Simulation summary

RPBE//r2SCAN+rVV10 gives a neutral Si atom on Ga's site in clean GaAs(111)A-(2×2) surface (1.66 nm² simulation cell) (remark: r2SCAN+rVV10 missed its lab check) a segregation energy from the fifth atomic layer to the top atomic layer (negative if favourable) of -0.24 eV and a relative energy of the impurity in the third vs. the fifth atomic layer (negative if the third is more stable) of -0.18 eV.
r2SCAN+rVV10 predicts that a neutral Mg atom on Ga's site in clean GaN(11-20) (1.14 nm² cell) (remark: this method missed its lab check; may include the trapping of the dopant's carrier) has a segregation energy from the fifth atomic layer to the top atomic layer (negative if favourable) of -0.75 eV, a segregation energy from the fifth atomic layer to the second atomic layer (negative if favourable) of -0.13 eV, a relative energy of the impurity in the third vs. the fifth atomic layer (negative if the third is more stable) of -0.12 eV and a segregation energy from the fifth atomic layer to the fourth atomic layer (negative if favourable) of 0.02 eV.
rev-vdW-DF2//r2SCAN+rVV10 predicts that a neutral Ga atom on Si's site in hydrogen-terminated 4H-SiC(0001) surface (computational cell spanning 0.98 nm^2) (remark: r2SCAN+rVV10 missed its lab check; a state is metallic, and so sensitive to the k-mesh) has a segregation energy from the fifth atomic layer to the top atomic layer (negative if favourable) of 0.06 eV, a segregation energy from the fifth atomic layer to the third atomic layer (negative if favourable) of 0.03 eV and a segregation energy from the fifth atomic layer to the top atomic layer, with that site's H gone to the gas as ½ H2 (negative if favourable) of -0.79 eV.
HSE06-D3(BJ)//r2SCAN+rVV10 predicts that a neutral Y atom on Al's site in clean AlN(11-20) (1.07 nm² cell) (remark: r2SCAN+rVV10 missed its lab check) has a segregation energy from the fifth atomic layer to the top atomic layer (negative if favourable) of -2.34 eV, a segregation energy from the fifth atomic layer to the second atomic layer (negative if favourable) of -0.31 eV, a segregation energy from the fifth atomic layer to the third atomic layer (negative if favourable) of -0.19 eV and a segregation energy from the fifth atomic layer to the fourth atomic layer (negative if favourable) of 0.03 eV.
r2SCAN+rVV10 predicts that a neutral In atom on Ga's site in GaN(11-20) clean surface (1.14 nm² simulation cell) (remark: this method missed its lab check) has a segregation energy from the fifth atomic layer to the top atomic layer (negative if favourable) of -0.28 eV, a segregation energy from the fifth atomic layer to the second atomic layer (negative if favourable) of -0.05 eV, a relative energy of the impurity in the third vs. the fifth atomic layer (negative if the third is more stable) of -0.08 eV and a segregation energy from the fifth atomic layer to the fourth atomic layer (negative if favourable) of 0.03 eV.
HSE06-D3(BJ)//r2SCAN+rVV10 predicts that a neutral C atom on N's site in GaN(11-20) clean surface (1.14 nm² simulation cell) (remark: r2SCAN+rVV10 missed its lab check) has a segregation energy from the fifth atomic layer to the top atomic layer (negative if favourable) of -1.00 eV, a segregation energy from the fifth atomic layer to the second atomic layer (negative if favourable) of -0.26 eV, a relative energy of the impurity in the third vs. the fifth atomic layer (negative if the third is more stable) of -0.22 eV and a segregation energy from the fifth atomic layer to the fourth atomic layer (negative if favourable) of 0.05 eV.
RPBE//r2SCAN+rVV10 gives a neutral P atom on Si's site in H-covered 4H-SiC(11-20) (1.07 nm² cell) (remark: r2SCAN+rVV10 missed its lab check) a segregation energy from the fifth atomic layer to the top atomic layer (negative if favourable) of -0.13 eV, a segregation energy from the fifth atomic layer to the second atomic layer (negative if favourable) of -0.04 eV, a relative energy of the impurity in the third vs. the fifth atomic layer (negative if the third is more stable) of 0.00 eV, a segregation energy from the fifth atomic layer to the fourth atomic layer (negative if favourable) of -0.03 eV and a segregation energy from the fifth atomic layer to the top atomic layer, with that site's H gone to the gas as ½ H2 (negative if favourable) of -1.69 eV.
HSE06-D3(BJ)//r2SCAN+rVV10 gives a neutral Ga atom on Al's site in clean AlN(11-20) (1.07 nm² cell) (remark: r2SCAN+rVV10 missed its lab check) a segregation energy from the fifth atomic layer to the top atomic layer (negative if favourable) of -0.31 eV, a segregation energy from the fifth atomic layer to the second atomic layer (negative if favourable) of 0.04 eV, a segregation energy from the fifth atomic layer to the third atomic layer (negative if favourable) of -0.03 eV and a segregation energy from the fifth atomic layer to the fourth atomic layer (negative if favourable) of 0.01 eV.
RPBE//r2SCAN+rVV10 predicts that a neutral S atom on C's site in hydrogen-terminated 4H-SiC(000-1) surface (computational cell spanning 0.98 nm^2) (remark: r2SCAN+rVV10 missed its lab check; other bonds change too; the dopant has lost some of that site's bonds) has a segregation energy from the fifth atomic layer to the top atomic layer (negative if favourable) of -1.89 eV.
HSE06-D3(BJ)//r2SCAN+rVV10 predicts that a neutral Ge atom on Si's site in H-covered 4H-SiC(0001) (0.98 nm² cell) (remark: r2SCAN+rVV10 missed its lab check) has a segregation energy from the fifth atomic layer to the top atomic layer (negative if favourable) of -0.21 eV and a relative energy of the impurity in the third vs. the fifth atomic layer (negative if the third is more stable) of 0.02 eV.
r2SCAN+rVV10 predicts that a neutral B atom on C's site in H-terminated 4H-SiC(11-20) (1.07 nm² simulation cell) (remark: this method missed its lab check) has a segregation energy from the fifth atomic layer to the top atomic layer (negative if favourable) of -0.26 eV, a segregation energy from the fifth atomic layer to the second atomic layer (negative if favourable) of -0.05 eV, a relative energy of the impurity in the third vs. the fifth atomic layer (negative if the third is more stable) of -0.01 eV, a segregation energy from the fifth atomic layer to the fourth atomic layer (negative if favourable) of -0.02 eV and a segregation energy from the fifth atomic layer to the top atomic layer, with that site's H gone to the gas as ½ H2 (negative if favourable) of 0.27 eV.
rev-vdW-DF2//r2SCAN+rVV10 gives a neutral P atom on N's site in bare (11-20) face of AlN (computational cell spanning 1.07 nm^2) (remark: r2SCAN+rVV10 missed its lab check) a segregation energy from the fifth atomic layer to the top atomic layer (negative if favourable) of -3.30 eV, a segregation energy from the fifth atomic layer to the second atomic layer (negative if favourable) of -0.48 eV, a segregation energy from the fifth atomic layer to the third atomic layer (negative if favourable) of -0.33 eV and a segregation energy from the fifth atomic layer to the fourth atomic layer (negative if favourable) of -0.04 eV.